First-principles data

| Formula | Symmetry | System | Method | Remark | Result |
|---|---|---|---|---|---|
| diamond cubic Si | Fd-3m | Mn on Si's site, charge -1, spin 2, about Cs symmetry, nucleus: Si with 3 Si at 2.33 Å and 1 Mn at 2.43 Å, 2.43 Å from the atom with the most spin | r2SCAN on HSE06 geometries | may be spin-contaminated | spin density integrated over the atom's Voronoi cell 0.033 electrons |
| 4H-SiC | P63mc | O on C's site, 4H polytype, charge +1, spin 1/2, on the hexagonal site of C, about Cs symmetry, nucleus: Si with 3 C at 1.85 Å, with the most spin | HSE | - | spin density integrated over the atom's Voronoi cell 0.435 electrons; s-projected spin magnetization within the atom's PAW sphere 0.039 electrons; local p-channel spin population (PAW-sphere projection) 0.188 electrons; integrated d spin density inside the atomic PAW sphere -0.001 electrons |